{"compound": "Pb2Eu2O7", "space_group": "Fd-3m", "method": "r2SCAN", "distance to the convex hull [meV/atom]": 0.0, "cohesive energy of the solid [eV/atom]": 4.75, "D_calc [g/cm³]": 8.80, "E_form (SOC) [eV/atom]": -2.005}